{"formula": "Zr3NbSe8", "sg": "R-3m", "xc": "r²SCAN+rVV10", "V_avg (vs. Li, lower cutoff 0.05 V) [V]": 1.06, "capacity for lithium uptake on discharge to 0.05 V [mAh/g]": 430, "relative volume change upon reaction with lithium down to 0.05 V [%]": 69}
{"formula": "thiospinel CuTi2S4", "sg": "Fd-3m", "xc": "r²SCAN+rVV10", "V_avg (vs. Li, lower cutoff 0.05 V) [V]": 1.11, "capacity for lithium uptake on discharge to 0.05 V [mAh/g]": 746, "relative volume change upon reaction with lithium down to 0.05 V [%]": 85}
{"formula": "covellite CuS", "sg": "P63/mmc", "xc": "r2SCAN", "V_avg (vs. Li, lower cutoff 0.05 V) [V]": 1.60, "capacity for lithium uptake on discharge to 0.05 V [mAh/g]": 701, "relative volume change upon reaction with lithium down to 0.05 V [%]": 96}